DFT results

Q: What does transition-state theory on rev-vdW-DF2//r2SCAN+rVV10 (no better than guessing on published processes) give for the initial uptake of (1-ethyl-1,4-cyclohexadiene)(ethylbenzene)ruthenium after the inhibitor aniline (100 Pa; a full layer wherever it stays) on bare (100)-oriented TiN relative to amorphous Si₃N₄ with surface group densities of 4.3 nm⁻² for NH₂ and 4.3 nm⁻² for NH (precursor supplied at 10 Pa) (remark: this method missed its lab check on sticking probabilities; first steps on ideal surfaces, not a film's selectivity; one patch of a glass that a learned potential made; the limits are for a further step that takes 1 s or no time; the slab has a lower form; this approach missed its lab check on selectivity; uptake on Si3N4 is rough; uptake on TiN(100) is rough)?
A: The lower limit of log10 of the uptake rate on TiN(100) over that on Si₃N₄ at 150 °C is -58.1, the lower limit of log10 of the uptake rate on TiN(100) over that on Si₃N₄ at 250 °C is -46.8, the lower limit of log10 of the uptake rate on TiN(100) over that on Si₃N₄ at 350 °C is -39.1, the upper limit of the base-10 logarithm of the uptake rate on TiN(100) relative to Si₃N₄ at 150 °C is -52.1, the upper limit of the base-10 logarithm of the uptake rate on TiN(100) relative to Si₃N₄ at 250 °C is -42.6 and the upper limit of the base-10 logarithm of the uptake rate on TiN(100) relative to Si₃N₄ at 350 °C is -36.1.